compound; symmetry; system; method; remark; result; experimental value
Ga2NbO5; P-1, No. 2; -; r²SCAN; -; volume per atom 12 Å^3/atom; -
CrTa17N9 (31-1) surface; Cm, No. 8; -; r²SCAN; -; surface energy per unit area 2.9 J m-2; -
TcFeRuSi; F-43m; -; r²SCAN; -; net magnetization 0.0 μB/atom; -
Fe3MoO6; P-1; -; r²SCAN+U; -; "energy gain of the lowest magnetic state found (collinear or noncollinear) over the trial's own order 0.0 meV per magnetic atom; noncollinear stabilization energy with the crystal structure held fixed 0.0 meV per magnetic atom; energy gain of noncollinear order over the lowest collinear state 0.0 meV per magnetic atom; stabilisation energy of non-coplanar magnetic order with respect to the lowest-energy planar or collinear order 0.0 meV per magnetic atom; EFM − E_min (minimum over collinear and non-collinear orders) 254 meV per magnetic atom; net magnetization μ₀M with unconstrained spin directions 0.00 T"; -
LuGa3O6; Pna21, No. 33; -; r²SCAN+rVV10; -; theoretical band gap 3.5 eV; -
AgSb3Te2; P-3m1, No. 164; -; r²SCAN+rVV10; -; "shear modulus G 26 GPa; E 68 GPa"; -
ordered Mg0.125Hg0.875Te; P-4m2, No. 115; -; r²SCAN+rVV10; -; "shear modulus G 13 GPa; E 36 GPa"; -
YCoGe2; Cmcm; -; r²SCAN; -; incompressibility 115 GPa; -
ThMn2Si2; I4/mmm, No. 139; -; r²SCAN; -; "site magnetic moment (max.) 3.36 μB; μ0M 0.00 T; Fermi-level spin polarization magnitude 0.00 %; energy change from FM to the most stable non-FM ordering -107 meV per magnetic atom"; ordered moment = 1.75 μB (tetragonal, for Mn)
LaFe2Si2; I4/mmm, No. 139; -; r²SCAN; -; heat of formation -0.5 eV per atom; -
Fe9Be9AlSi8; I4mm; double counting: fixed, bands: r2scan, kelvin: 600; r²SCAN+DMFT at 600 K with a fixed double counting; -; proportion of states on the magnetic ions at the poorer edge of the DMFT band gap, defined as 0 if the gap is absent or set by a broad band 0.00 %; -
K4Ag3SnF14; R-3m, No. 166; -; HSE06; -; theoretical Eg (direct) 2.26 eV; -
Sr2MgO2(SO4); Pmma, No. 51; -; r²SCAN; -; theoretical band gap 4.3 eV; -
Ti3Te7; R-3m, No. 166; -; r²SCAN+rVV10; the magnetic order is undecided; net magnetization 0.0 μB/atom; -
Na2Ni3Cl8; R-3m; (10-11) surface; r²SCAN+U; -; surface energy per unit area 0.3 J m-2; -
Y3Ni3Fe2O12; Ia-3d, No. 230; -; r²SCAN+U; -; heat of formation -2.2 eV per atom; -